DFT results

GGA-PBEsol predicts that polar Pca2₁ HfO2 containing Ca on 3.12% of cation sites together with compensating O-site vacancies on 1.56% of O sites ((001) epitaxial film, biaxial strain of -1%, alloy modelled by one Hf31CaO63 SQS, spatially uniform switching by oxygen transit through the metal planes, via Pbcm) (remark: the same calculation in r2SCAN+rVV10 missed its lab check; real films switch at far lower fields) has an E_c (intrinsic, max. path slope, forward) of 21.3 MV/cm and an ideal coercive field from the steepest point of the switching energy profile, backward of 20.4 MV/cm.

r²SCAN predicts that polar orthorhombic (Pca21) ZrO2 with Ti on 9.38% of the cation sites (stress-free, one quasi-random Zr29Ti3O64 cell, uniform polarization reversal with oxygen crossing the cation planes, through Pbcm) (remark: the same calculation in r2SCAN+rVV10 missed its lab check; real films switch at far lower fields) has an E_c (intrinsic, max. path slope, forward) of 12.6 MV/cm and an ideal coercive field from the steepest point of the switching energy profile, backward of 12.8 MV/cm.

r2SCAN+rVV10 predicts that Al-doped polar orthorhombic (Pca2_1) HfO2 with Al on 6.25% of cation sites, compensating vacancies on 1.56% and uncompensated vacancies on 1.56% of the O sites (unstressed, a single quasi-random Hf30Al2O62 supercell, uniform P reversal in which polar and spacer layers trade places) (remark: this method missed its lab check; real films switch at far lower fields) has an E_c (intrinsic, max. path slope, forward) of 13.9 MV/cm and an ideal coercive field from the steepest point of the switching energy profile, backward of 8.0 MV/cm.

DFT-LDA predicts that wurtzite AlN doped with 16.7% Sc on the cation sites (film orientation (0001), biaxial strain 0%, one Al40Sc8N48 SQS, switching path: uniform, via layered hexagonal) (remark: the same calculation in r2SCAN+rVV10 missed its lab check; real films switch at far lower fields) has an E_c (intrinsic, max. path slope, forward) of 28.0 MV/cm and an ideal coercive field from the steepest point of the switching energy profile, backward of 28.1 MV/cm.

GGA-PBEsol gives polar orthorhombic (Pca21) HfO2 with Gd on 6.25% of the cation sites and Ta on 6.25% of the cation sites (stress-free, one quasi-random Hf28Gd2Ta2O64 cell, uniform polarization reversal through the tetragonal structure) (remark: the same calculation in r2SCAN+rVV10 missed its lab check; real films switch at far lower fields) an E_c (intrinsic, max. path slope, forward) of 15.5 MV/cm and an ideal coercive field from the steepest point of the switching energy profile, backward of 16.2 MV/cm.

r²SCAN gives vacancy-compensated Y-doped Pca2₁ ZrO2 (Y on 6.25% of cation sites, vacancies on 1.56% of O sites) with the dopants filling adjacent cation planes normal to b in turn (mechanically free Zr30Y2O63 cell, single-domain switching by way of Pbcm, oxygen traversing the cation layers) (remark: the same calculation in r2SCAN+rVV10 missed its lab check; real films switch at far lower fields) an E_c (intrinsic, max. path slope, forward) of 15.3 MV/cm and an ideal coercive field from the steepest point of the switching energy profile, backward of 15.8 MV/cm.

r²SCAN gives wurtzite Al0.67Sc0.33N doped with 4.17% La on the cation sites (zero stress, single Al30Sc16La2N48 SQS, homogeneous polarization switching via the nonpolar h-BN-like phase) (remark: the same calculation in r2SCAN+rVV10 missed its lab check; real films switch at far lower fields) an E_c (intrinsic, max. path slope, forward) of 16.0 MV/cm and an ideal coercive field from the steepest point of the switching energy profile, backward of 17.6 MV/cm.

GGA-PBEsol predicts that o-HfO2 (Pca2₁, polar) (biaxial strain +3% in the (011) film plane, domain-wall-free switching along the path that swaps polar and spacer layers) (remark: the same calculation in r2SCAN+rVV10 missed its lab check; real films switch at far lower fields) has an E_c (intrinsic, max. path slope, forward) of 9.1 MV/cm and an ideal coercive field from the steepest point of the switching energy profile, backward of 9.1 MV/cm.

GGA-PBEsol predicts that ZrO2:Te (Pca2₁, Te on 12.5% of cation sites) (unstressed, a single quasi-random Zr28Te4O64 supercell, uniform P reversal in which polar and spacer layers trade places) (remark: the same calculation in r2SCAN+rVV10 missed its lab check; real films switch at far lower fields) has an E_c (intrinsic, max. path slope, forward) of 21.2 MV/cm and an ideal coercive field from the steepest point of the switching energy profile, backward of 18.6 MV/cm.

r2SCAN+rVV10 predicts that wurtzite GaN doped with 4.17% In on the cation sites (zero stress, single Ga46In2N48 SQS, homogeneous polarization switching via the nonpolar h-BN-like phase) (remark: this method missed its lab check; real films switch at far lower fields) has an E_c (intrinsic, max. path slope, forward) of 40.3 MV/cm and an ideal coercive field from the steepest point of the switching energy profile, backward of 40.2 MV/cm.

GGA-PBEsol predicts that polar orthorhombic (Pca21) HfO2 with Sc on 3.12% of the cation sites and Nb on 3.12% of the cation sites (stress-free, single Hf30ScNbO64 special quasirandom structure, collective polarization reversal through the nonpolar tetragonal intermediate) (remark: the same calculation in r2SCAN+rVV10 missed its lab check; real films switch at far lower fields) has an E_c (intrinsic, max. path slope, forward) of 17.6 MV/cm and an ideal coercive field from the steepest point of the switching energy profile, backward of 17.4 MV/cm.

r²SCAN gives magnesium- and tantalum-codoped wurtzite AlN, with 16.7% and 8.33% of cation sites occupied, respectively (film orientation (0001), biaxial strain +2%, one Al36Mg8Ta4N48 SQS, switching path: uniform, via layered hexagonal) (remark: the same calculation in r2SCAN+rVV10 missed its lab check; real films switch at far lower fields) an E_c (intrinsic, max. path slope, forward) of 20.9 MV/cm and an ideal coercive field from the steepest point of the switching energy profile, backward of 19.4 MV/cm.

r²SCAN predicts that polar Pca2₁ Hf0.5Zr0.5O2 containing Al on 6.25% of cation sites together with compensating O-site vacancies on 1.56% of O sites ((001) film, -1% biaxial strain, Hf15Zr15Al2O63 SQS cell, homogeneous polarization switching with polar and spacer layers interchanged) (remark: the same calculation in r2SCAN+rVV10 missed its lab check; real films switch at far lower fields) has an E_c (intrinsic, max. path slope, forward) of 8.9 MV/cm and an ideal coercive field from the steepest point of the switching energy profile, backward of 4.9 MV/cm.

DFT-LDA gives polar orthorhombic (Pca21) ZrO2 with La on 3.12% of the cation sites and Ta on 3.12% of the cation sites (stress-free, single Zr30LaTaO64 special quasirandom structure, collective polarization reversal through the nonpolar tetragonal intermediate) (remark: the same calculation in r2SCAN+rVV10 missed its lab check; real films switch at far lower fields) an E_c (intrinsic, max. path slope, forward) of 10.0 MV/cm and an ideal coercive field from the steepest point of the switching energy profile, backward of 10.2 MV/cm.

GGA-PBEsol predicts that polar Pca2₁ ZrO2 containing Ba on 3.12% of cation sites together with compensating O-site vacancies on 1.56% of O sites ((001) film, -1% biaxial strain, Zr31BaO63 SQS cell, homogeneous polarization switching with polar and spacer layers interchanged) (remark: the same calculation in r2SCAN+rVV10 missed its lab check; real films switch at far lower fields) has an E_c (intrinsic, max. path slope, forward) of 9.8 MV/cm and an ideal coercive field from the steepest point of the switching energy profile, backward of 7.5 MV/cm.

r²SCAN predicts that wurtzite AlN doped with 8.33% Gd on the cation sites (film orientation (0001), biaxial strain +2%, one Al44Gd4N48 SQS, switching path: uniform, via layered hexagonal) (remark: the same calculation in r2SCAN+rVV10 missed its lab check; real films switch at far lower fields) has an E_c (intrinsic, max. path slope, forward) of 28.1 MV/cm and an ideal coercive field from the steepest point of the switching energy profile, backward of 27.8 MV/cm.

r²SCAN predicts that wurtzite AlN doped with 8.33% B on the cation sites (film orientation (0001), biaxial strain +3%, one Al44B4N48 SQS, switching path: uniform, via layered hexagonal) (remark: the same calculation in r2SCAN+rVV10 missed its lab check; real films switch at far lower fields) has an E_c (intrinsic, max. path slope, forward) of 25.6 MV/cm and an ideal coercive field from the steepest point of the switching energy profile, backward of 25.7 MV/cm.

r2SCAN+rVV10 predicts that polar orthorhombic (Pca21) ZrO2 with Mg on 3.12% of the cation sites and compensating vacancies on 1.56% of the O sites ((111) film at -3% biaxial strain, one quasi-random Zr31MgO63 cell, uniform polarization reversal with the polar and spacer layers swapping roles) (remark: this method missed its lab check; real films switch at far lower fields) has an E_c (intrinsic, max. path slope, forward) of 10.5 MV/cm and an ideal coercive field from the steepest point of the switching energy profile, backward of 7.1 MV/cm.

r2SCAN+rVV10 predicts that o-Hf0.5Zr0.5O2 (Pca2₁, polar) (uniform switching through the tetragonal structure, (111) film, ε_biax = +1%, one quasirandom Hf16Zr16O64 cell) (remark: this method missed its lab check; real films switch at far lower fields) has an E_c (intrinsic, max. path slope, forward) of 14.1 MV/cm and an ideal coercive field from the steepest point of the switching energy profile, backward of 14.0 MV/cm.

r²SCAN gives Hf0.5Zr0.5O2:Ce (Pca2₁, Ce on 6.25% of cation sites) ((001) film, 0% biaxial strain, Hf15Zr15Ce2O64 SQS cell, homogeneous polarization switching with polar and spacer layers interchanged) (remark: the same calculation in r2SCAN+rVV10 missed its lab check; real films switch at far lower fields) an E_c (intrinsic, max. path slope, forward) of 12.2 MV/cm and an ideal coercive field from the steepest point of the switching energy profile, backward of 11.4 MV/cm.

r2SCAN+rVV10 gives polar Pca2₁ HfO2 containing Nd on 6.25% of cation sites together with compensating O-site vacancies on 1.56% of O sites (fully relaxed, one Hf30Nd2O63 SQS, uniform shift-across (SA) switching path through Pbcm, O passing through the cation planes) (remark: this method missed its lab check; real films switch at far lower fields) an E_c (intrinsic, max. path slope, forward) of 18.1 MV/cm and an ideal coercive field from the steepest point of the switching energy profile, backward of 17.6 MV/cm.

r2SCAN+rVV10 gives wurtzite AlN doped with 25% Er on the cation sites (zero stress, single Al36Er12N48 SQS, homogeneous polarization switching via the nonpolar h-BN-like phase) (remark: this method missed its lab check; real films switch at far lower fields) an E_c (intrinsic, max. path slope, forward) of 26.6 MV/cm and an ideal coercive field from the steepest point of the switching energy profile, backward of 24.1 MV/cm.

r2SCAN+rVV10 predicts that polar orthorhombic (Pca21) ZrO2 with Ga on 3.12% of the cation sites and Ta on 3.12% of the cation sites (unstressed, a single quasi-random Zr30GaTaO64 supercell, uniform P reversal in which polar and spacer layers trade places) (remark: this method missed its lab check; another path to the same state is lower; real films switch at far lower fields) has an E_c (intrinsic, max. path slope, forward) of 13.2 MV/cm and an ideal coercive field from the steepest point of the switching energy profile, backward of 13.2 MV/cm.

r²SCAN predicts that polar orthorhombic (Pca21) HfO2 with Si on 6.25% of the cation sites ((111) film at -1% biaxial strain, one quasi-random Hf30Si2O64 cell, uniform polarization reversal with the polar and spacer layers swapping roles) (remark: the same calculation in r2SCAN+rVV10 missed its lab check; another path to the same state is lower; real films switch at far lower fields) has an E_c (intrinsic, max. path slope, forward) of 6.9 MV/cm and an ideal coercive field from the steepest point of the switching energy profile, backward of 6.9 MV/cm.

GGA-PBEsol gives o-ZrO2 (Pca2₁, polar) (biaxial strain 0% in the (111) film plane, domain-wall-free switching along the path that swaps polar and spacer layers) (remark: the same calculation in r2SCAN+rVV10 missed its lab check; real films switch at far lower fields) an E_c (intrinsic, max. path slope, forward) of 10.7 MV/cm and an ideal coercive field from the steepest point of the switching energy profile, backward of 11.4 MV/cm.

GGA-PBEsol predicts that polar orthorhombic (Pca21) Hf0.5Zr0.5O2 with Ca on 9.38% of the cation sites and compensating vacancies on 4.69% of the O sites (stress-free, one quasi-random Zr15Hf14Ca3O61 cell, uniform polarization reversal with oxygen crossing the cation planes, through Pbcm) (remark: the same calculation in r2SCAN+rVV10 missed its lab check; a more distorted form of the stress-free polar phase is lower; real films switch at far lower fields) has an E_c (intrinsic, max. path slope, forward) of 22.5 MV/cm and an ideal coercive field from the steepest point of the switching energy profile, backward of 18.8 MV/cm.

DFT-LDA gives wurtzite AlN with Li on 4.17% of the cation sites and V on 4.17% of the cation sites (stress-free, one quasi-random Al44Li2V2N48 cell, uniform polarization reversal through the layered hexagonal structure) (remark: the same calculation in r2SCAN+rVV10 missed its lab check; real films switch at far lower fields) an E_c (intrinsic, max. path slope, forward) of 21.0 MV/cm and an ideal coercive field from the steepest point of the switching energy profile, backward of 19.3 MV/cm.

DFT-LDA gives polar orthorhombic (Pca21) ZrO2 with Y on 6.25% of the cation sites, Ti on 3.12% of the cation sites and compensating vacancies on 1.56% of the O sites (stress-free, one quasi-random Zr29Y2TiO63 cell, uniform polarization reversal with oxygen crossing the cation planes, through Pbcm) (remark: the same calculation in r2SCAN+rVV10 missed its lab check; real films switch at far lower fields) an E_c (intrinsic, max. path slope, forward) of 14.7 MV/cm and an ideal coercive field from the steepest point of the switching energy profile, backward of 15.4 MV/cm.

r2SCAN+rVV10 predicts that polar Pca2₁ HfO2 containing Ba on 3.12% of cation sites together with compensating O-site vacancies on 1.56% of O sites ((001) film, +1% biaxial strain, Hf31BaO63 SQS cell, homogeneous polarization switching with polar and spacer layers interchanged) (remark: this method missed its lab check; real films switch at far lower fields) has an E_c (intrinsic, max. path slope, forward) of 16.6 MV/cm and an ideal coercive field from the steepest point of the switching energy profile, backward of 9.9 MV/cm.

DFT-LDA predicts that wurtzite Al0.67Sc0.33N doped with 16.7% Ga on the cation sites (zero stress, single Al24Sc16Ga8N48 SQS, homogeneous polarization switching via the nonpolar h-BN-like phase) (remark: the same calculation in r2SCAN+rVV10 missed its lab check; real films switch at far lower fields) has an E_c (intrinsic, max. path slope, forward) of 11.5 MV/cm and an ideal coercive field from the steepest point of the switching energy profile, backward of 11.6 MV/cm.

GGA-PBEsol predicts that wurtzite ZnO doped with 16.7% Be on the cation sites (zero stress, single Zn40Be8O48 SQS, homogeneous polarization switching via the nonpolar h-BN-like phase) (remark: the same calculation in r2SCAN+rVV10 missed its lab check; real films switch at far lower fields) has an E_c (intrinsic, max. path slope, forward) of 23.7 MV/cm and an ideal coercive field from the steepest point of the switching energy profile, backward of 24.0 MV/cm.

DFT-LDA predicts that wurtzite AlN doped with 8.33% Sc on the cation sites (film orientation (0001), biaxial strain +2%, one Al44Sc4N48 SQS, switching path: uniform, via layered hexagonal) (remark: the same calculation in r2SCAN+rVV10 missed its lab check; real films switch at far lower fields) has an E_c (intrinsic, max. path slope, forward) of 22.3 MV/cm and an ideal coercive field from the steepest point of the switching energy profile, backward of 22.4 MV/cm.